Calculated properties

With PBE+D3(BJ), we obtain for Nb₂Se₇TeW₂ [#8] ((100) biaxial strain, ε = +1.5%) a lattice parameter a of 26.00 Å, a b-axis length of 3.433 Å, a length of lattice vector c of 5.941 Å, a density ρ of 7.937 g/cm³, an avg. NN distance rNN of 2.571 Å and a d_min(Te–first shell) of 2.735 Å.